Calculated properties

## vanadium iridium nitride (V2IrN) (P6_3/mmc)
DFT-r2SCAN results
E_form: -0.94 eV per atom

## lithium cobalt oxide (Li4Co3O7) (P1)
r2SCAN+U results
E_form: -1.62 eV per atom

## Li4Mn3F12 (R-3)
r2SCAN+U results
E_form: -2.94 eV per atom

## Ba2PbI3F3 (P4/nmm)
r2SCAN+rVV10 results
E_form: -2.71 eV per atom

## molybdenum triiodide (P6_3/mcm)
r2SCAN+rVV10 results
E_form: -0.37 eV per atom
expt.: MoI3 (phase not stated): formation enthalpy = -113 kJ/mol, or -0.293 eV/atom

## wurtzite lanthanum nitride (P6_3mc)
DFT-r2SCAN results
E_form: -1.47 eV per atom
expt.: LaN (NaCl type, Fm-3m): formation enthalpy = -72 kcal/mol, or -1.56 eV/atom

## erbium sulfide (ErS2) (I4/mcm)
DFT-r2SCAN results
E_form: -1.63 eV per atom

## cesium lead magnesium bromide (Cs2PbMgBr6) (Fm-3m)
r2SCAN+rVV10 results
E_form: -1.67 eV per atom